Calculated properties

## rhombohedral ordered Sc₂In₀.₅Ga₀.₅C (#166)
HSE06 results
volume: 17.9 Å3/atom

## rhombohedral indium gallium aluminum antimonide InGa₃Al₃Sb₇ (#160)
PET-OMat-S+D3(BJ) (machine-learned potential) results
volume: 29.8 Å3/atom